the gas-phase insertion ZrCl4 + SiHCl → Zr(SiHCl2)Cl3 by ωB97X-D3(BJ) (remark: the bond is only partly broken in the product) => Zr-Cl distance (broken bond, in the product) 2.66 Å, Zr-Cl Mayer bond order (broken bond, in the product) 0.43, Zr-Si distance (new bond in the product) 2.64 Å, Zr-Si Mayer bond order (new bond in the product) 0.79, Si-Cl distance (new bond in the product) 2.18 Å, Si-Cl Mayer bond order (new bond in the product) 0.86
the reactant complex of the gas-phase protolysis Zr(CH3O)3Cl + CH3OH → Zr(CH3O)4 + HCl, singlet by ωB97X-D3(BJ) => Zr-Cl distance (bond that the reaction breaks) 2.45 Å, Zr-Cl Mayer bond order (bond that the reaction breaks) 0.79, H-O distance (bond that the reaction breaks) 0.97 Å, H-O Mayer bond order (bond that the reaction breaks) 0.94, Zr-O distance (bond that the reaction forms) 2.35 Å, Zr-O Mayer bond order (bond that the reaction forms) 0.27
ZrCl₄ + CH₃SH → Zr(CH₃S)Cl₃ + HCl (gas-phase protonolysis) by ωB97X-D3(BJ) => Zr-Cl distance (reacting bond in the first reactant) 2.31 Å, Zr-Cl Mayer bond order (reacting bond in the first reactant) 1.12, Hirshfeld charge on the Zr in the first reactant 0.63 e, H-S distance (reacting bond in the second reactant) 1.34 Å, H-S Mayer bond order (reacting bond in the second reactant) 0.98